Simulation summary

Q: What does HSE06 on r2SCAN geometries give for an O atom (bonded to 2 Ga and 2 Zn; 3.03 Å from the defect) at an O vacancy holding one H (charge +1; as H on metal; the missing O was bonded to 1 Ga and 2 Zn; nearest metals Zn at 1.6 Å, Zn at 1.9 Å, Ga at 2.8 Å, Ga at 3.2 Å and Ga at 3.4 Å) in Ga-Zn-O in the amorphous phase (Ga:Zn at. ratio 1:1) (remark: such values missed their lab check; a learned potential made the glass; includes a lasting rearrangement of the glass; the sign means little, as η is near 1)?
A: The C_Q (e²qQ/h) of ¹⁷O is 3.11 MHz.

Task: estimate the LAK on r2SCAN geometries result for an O atom (bonded to 1 In and 3 Ga; 2.57 Å from the defect) at interstitial H (charge -1; as a hydroxyl; nearest metals Ga at 2.3 Å, Ga at 2.4 Å, Ga at 2.6 Å, Ga at 2.7 Å and Ga at 2.8 Å) in In-Ga-Zn oxide (amorphous, 1:4:1 metal atomic ratio) (remark: such values missed their lab check; a learned potential made the glass; metals trap two of the electrons, and in HSE06 such forms are almost never as stable as charge +1; includes a lasting rearrangement of the glass).
Answer: C_Q (e²qQ/h) of ¹⁷O -3.49 MHz

Q: What does HSE06 on r2SCAN geometries give for an O atom (bonded to 3 In and 1 Zn; 3.60 Å from the defect) at interstitial H (charge +1; as a hydroxyl; nearest metals Zn at 2.3 Å, Zn at 2.5 Å, Zn at 2.8 Å, Ga at 3.1 Å and Zn at 3.1 Å) in In-Ga-Zn oxide (amorphous, 3:1:2 metal atomic ratio) (remark: such values missed their lab check; a learned potential made the glass)?
A: The C_Q (e²qQ/h) of ¹⁷O is -3.44 MHz.

Task: estimate the HSE06 on r2SCAN geometries result for an O atom (bonded to 2 In and 1 Ga at 1.86 to 2.17 Å) in In-Ga-Zn oxide (amorphous, 2:3:1 metal atomic ratio) (non-defective cell, melt-quench realization 7) (remark: such values missed their lab check; a learned potential made the glass).
Answer: C_Q (e²qQ/h) of ¹⁷O 4.70 MHz